Computed values

crystal; system; functional; remark; result
Fe at an interstitial site near the interface between (001)-oriented silicon and its SiO2 overlayer in model 2; 1.5 Å into the Si from interface 1, bonded to 4 O at charge +2, bonded to 6 Si at charge -2, Fermi level at the VBM of Si, against bcc Fe; HISS; "one site in one model; includes a wider rearrangement of the stack; the defect moves or rebonds away from this site; its depth differs with its charge; a hybrid's energy for a metal is a doubtful reference; not checked against measurements"; formation energy of the +2 charge state 0.03 eV
O vacancy in amorphous In2O3 (in cells of 150 atoms); site-averaged, EF at the CBM, relative to ½O2; HSE06 (relaxed in HSE06); "a learned potential made the glass; not checked against measurements; some of its traps are shallow in r2SCAN, and may ionise in a larger cell"; energy required to form the defect in charge state 0 3.11 eV
Si vacancy near the interface of a SiO2 layer on 4H-SiC(11-20); 2.3 Å into the 4H-SiC from interface 1, at a site bonded to 4 C, Fermi level at the VBM of 4H-SiC, against Si; r²SCAN; "one site in one model; the defect moves or rebonds away from this site; a broken-symmetry spin state; not checked against measurements"; formation energy of the 0 charge state 6.69 eV
CHC adsorbed on Al/Ru-terminated RuAl(110); -; optB88-vdW//rev-vdW-DF2; the same calculation in rev-vdW-DF2 missed its lab check; formation energy ΔEf with respect to gaseous CH4 and H2 2.33 eV
atomic O adsorbed on Mo(110) precovered with 1.1 PhMe per nm²; surface cell area 1.75 nm²; rev-vdW-DF2; this method missed its lab check on clean surfaces; formation energy ΔEf with respect to gaseous H2O and H2 -1.83 eV
SiHI2 adsorbate on Si-terminated NbSi2(10-12) bearing 5.2 I atoms nm⁻²; surface cell area 1.53 nm²; optB88-vdW//rev-vdW-DF2; "the same calculation in rev-vdW-DF2 missed its lab check on clean surfaces; the surface itself rearranges"; reaction energy to form it from the gases HI, SiH4 and H2 -2.08 eV
AlH(CH2CHCH2) adsorbate on Ni2Al3(10-11), Al-terminated; -; optB88-vdW//rev-vdW-DF2; the same calculation in rev-vdW-DF2 missed its lab check; E_f [reference phases: Al(s), CH4(g), H2(g)] 1.45 eV
interstitial H near the interface of amorphous Al2O3 on amorphous SiO2; 3.0 Å into the amorphous Al2O3 from interface 1, bonded to 1 O at charge +1, bonded to 2 Al at charge -1, Fermi level at the VBM of amorphous Al2O3, against H2 molecules; HISS; "one site in one model; its depth differs with its charge; not checked against measurements"; formation energy of the +1 charge state -3.73 eV
CHCCCHCHO_ads on iridium (100); -; RPBE//rev-vdW-DF2; the same calculation in rev-vdW-DF2 missed its lab check; reaction energy to form it from the gases CH4, H2O and H2 7.20 eV
interstitial oxygen near the interface between amorphous Al2O3 and the underlying amorphous InGaZnO4; z = 5.0 Å into a-Al2O3 (z = 0 at interface 2), nearest bonded atoms 1 O at q = +2 and 3 Al at q = -2, εF = ε_VBM of a-InGaZnO4, μ set by molecular O2; HSE06; "one site in one model; its depth differs with its charge; not checked against measurements"; "formation energy of the +1 charge state -0.12 eV; formation energy of the -2 charge state 5.03 eV"
HfCp2NCl adsorbed on Hf/N-terminated HfN(100); -; r2SCAN+rVV10//rev-vdW-DF2; the same calculation in rev-vdW-DF2 missed its lab check; formation energy (reference states: Hf(s), CH4(g), HCl(g), NH3(g), H2(g)) 6.51 eV
CH2C(CH2)NH2 adsorbate on NiAl(100), Al-terminated; -; rev-vdW-DF2; this method missed its lab check; reaction energy to form it from the gases CH4, NH3 and H2 1.37 eV
interstitial carbon close to the interface of Al2O3 with the (0001) face of 4H-SiC; 2.8 Å into the amorphous Al2O3 from interface 1, the Si face, (0001), of 4H-SiC against Al2O3, bonded to 1 Al + 2 O at charge +2, bonded to 2 Al + 1 H + 1 O at charge -2, Fermi level at the VBM of 4H-SiC, against graphite; HISS; "one site in one model; not checked against measurements"; formation energy of the +1 charge state 2.70 eV
OH/CoAl(110) adsorption system (Al/Co-terminated, 6.6 AlCl/nm² preadsorbed); surface cell area 0.91 nm²; RPBE//rev-vdW-DF2; the same calculation in rev-vdW-DF2 missed its lab check on clean surfaces; "formation energy ΔEf with respect to gaseous H2O and H2 -0.08 eV; coverage-induced change in adsorption energy from the clean surface (positive if weaker) 0.22 eV"
interstitial O in non-crystalline Ga-Zn oxide of metal ratio Ga:Zn = 1:2; site stable as a peroxide at charge 0, O coordinated by Ga (1.94 Å) and Ga (1.94 Å), its partner O by Zn (2.05 Å) and Zn (2.06 Å), with EF at the CBM and the chemical potential taken from ½O2; DD-PBE0; "a learned potential made the glass; not checked against measurements, and a related check on crystals missed; one site in one model; a lower form exists; includes a lasting rearrangement of the glass"; energy required to form the defect in charge state -2 -3.05 eV
Ga on Al's site near the interface of Al2O3 on cation-terminated In0.5Ga0.5As(001); 6.0 Å into the amorphous Al2O3 from interface 2, the lower cation-terminated (001) face of In0.5Ga0.5As against Al2O3, at a site bonded to 5 O, Fermi level at the VBM of In0.5Ga0.5As, against α-Ga and fcc Al; r²SCAN; "one site in one model; not checked against measurements"; formation energy of the 0 charge state 2.99 eV